DFT results

compound, space group, system, functional, result
potassium niobate, Amm2, +2.4% biaxial strain parallel to (001), r²SCAN, longest center-to-vertex distance in the K coordination polyhedron 2.939 Å; lattice strain Δd/d0 of the (001) planes -1.302 %
KLi2F3, Immm, -0.8% biaxial strain in the (010) plane, HSE, longest center-to-vertex distance in the K coordination polyhedron 3.446 Å; lattice strain Δd/d0 of the (010) planes 0.772 %
K₂MgH₃F, Immm, -1% biaxial strain parallel to (001), r²SCAN, longest center-to-vertex distance in the K coordination polyhedron 2.815 Å; lattice strain Δd/d0 of the (001) planes 0.622 %
KLa₂NbO₆, C2/m, +2% biaxial strain parallel to (001), HSE, longest center-to-vertex distance in the K coordination polyhedron 3.125 Å; lattice strain Δd/d0 of the (001) planes -1.448 %
ordered RbKSe₀.₅S₀.₅, Pmn2₁, -1% biaxial strain parallel to (010), r²SCAN, longest center-to-vertex distance in the K coordination polyhedron 3.318 Å; lattice strain Δd/d0 of the (010) planes 0.874 %
Rb₂K₃AgO₂Te, Pmm2, +3% biaxial strain parallel to (100), r²SCAN, longest center-to-vertex distance in the K coordination polyhedron 2.863 Å; lattice strain Δd/d0 of the (100) planes -1.659 %
KLiSnS2, C2/m, at 3 GPa, HSE, longest center-to-vertex distance in the K coordination polyhedron 3.456 Å; volumetric strain -14.03 %
K2CdSnS4, C2, -0.8% uniaxial strain along [010], r²SCAN, longest center-to-vertex distance in the K coordination polyhedron 3.549 Å; average strain perpendicular to the loading direction 0.299 %
RbKPdBr4, Pmmm, at 3 GPa, HSE, longest center-to-vertex distance in the K coordination polyhedron 3.260 Å; volumetric strain -16.53 %
K₃AlP₂, Ibam, +0.8% biaxial strain parallel to (001), r²SCAN, longest center-to-vertex distance in the K coordination polyhedron 3.871 Å; lattice strain Δd/d0 of the (001) planes -0.367 %